Simulation summary

Calculations on Zn5Ag3 [Cmmm] with r²SCAN yield a shear modulus of 22.2 GPa, a Young's modulus of 62.1 GPa, a Poisson ratio of 0.40, a density of 8.89 g/cm³, a hydrostatic bulk modulus of 104 GPa and a universal anisotropy index of 16. Calculations on chromium pentafluoride (CrF5) [Pbcm] with r²SCAN+U+rVV10 yield a shear modulus of 10.9 GPa, a Young's modulus of 27.2 GPa, a Poisson ratio of 0.25, a density of 3.16 g/cm³, a hydrostatic bulk modulus of 16.6 GPa and a universal anisotropy index of 1.4. With r²SCAN, we obtain for Sn2La4C [I4/mmm] a shear modulus of 31.1 GPa, a Young's modulus of 78.5 GPa, a Poisson ratio of 0.26, a density of 6.02 g/cm³, a hydrostatic bulk modulus of 55.4 GPa and a universal anisotropy index of 0.33. With r²SCAN+rVV10, we obtain for Cd4BeTe5 [I-4] a shear modulus of 17.2 GPa, a Young's modulus of 45.9 GPa, a Poisson ratio of 0.33, a density of 5.75 g/cm³, a hydrostatic bulk modulus of 45.7 GPa and a universal anisotropy index of 0.77.